We ran ωB97M-V with measured sublimation enthalpies on the reaction Ni(tmeda)Cl2(g) + HCOOH(g) → Ni(s) + tmeda(g) + CO2(g) + 2 HCl(g) (tmeda: tetramethylethylenediamine) (remark: this method missed its lab check) and found that its enthalpy change of the reaction at 298 K is 1.08 eV.
We ran ωB97M-V with measured sublimation enthalpies on deposition of solid W from gaseous WF6 and CH3CH2OH by WF6 + 3 CH3CH2OH → W + 3 CH3CHO + 6 HF, with all other species gaseous (remark: this method missed its lab check) and found that its enthalpy change of the reaction at 298 K is 4.05 eV.